Crystal  System  Method  Distance from the Ni centre to the nearest ligand F atom [angstrom]  Longest Ni–F distance from the central atom to a ligand [angstrom]  Smallest fluorine–nickel–fluorine angle [°]  Widest F–Ni–F angle [°]
gaseous NiF3  name: nickel trifluoride  ωB97X-D3(BJ)  1.713  1.723  116  122